| Compound | Space group | System | Functional | Calculated band gap E_g [eV] |
|---|---|---|---|---|
| Ba2NF | R-3m | - | r2SCAN+D4 | 1.2 |
| FrKF2 | R-3m | -1.2% biaxial strain in the (0001) plane | PBEsol | 5.1 |
| TaNbWCu3 | Pm | - | HSE12 | 0.0 |
| SrTiSb | I4/mmm | under biaxial strain of +0.5% in the (110) plane | LDA | 0.0 |